* CaC2 [I4/mmm], at 2 GPa: r2SCAN calculated E_g (direct) 2.524 eV